First-principles data

Within ωB97X-D3(BJ), gaseous GaMe2(GeH3) (name: (germyl)dimethylgallium) is found to have a Hirshfeld charge on the Ga atom of 0.44 e, a Hirshfeld charge on each methyl ligand of -0.16 e and a Hirshfeld charge on the germyl ligand of -0.12 e.

Within transition-state theory on r2SCAN+rVV10, the etch step (*NH)3SiF + HF(g) + H2O(g) → (*NH)2SiF2 + *NH2 + H2O(g) (HF breaking the Si-N back bond, with H2O as the proton's relay; NH in place of three of the site's O neighbours) on α-cristobalite SiO2(101) with 4.9 single silanols per nm² (1.63 nm² cell) (remark: this method missed its lab check on barriers; a lower path may exist) is found to have a log10 of the rate constant of crossing the barrier in s⁻¹ (from the adsorbed state, 25 °C) of -9.3, a log10 of the rate constant of crossing the barrier in s⁻¹ (from the adsorbed state, 250 °C) of -0.5 and a log10 of the rate constant of crossing the barrier in s⁻¹ (from the adsorbed state, 600 °C) of 4.2.